Calculated properties

When a sheet of Nb3WS4Se4 (+2% uniaxial strain in its plane, at right angles to a shortest lattice vector) is calculated with DFT (LDA), the average nearest-neighbor distance is 2.455 angstrom, the geometric thickness (center to center of the outermost atoms) is 3.312 angstrom, the distance from sulfur to the closest atom in its first coordination shell is 2.397 angstrom, the longest S bond length in the first coordination shell is 2.457 angstrom and the lateral strain ε_lat (in-plane) is -0.558 %.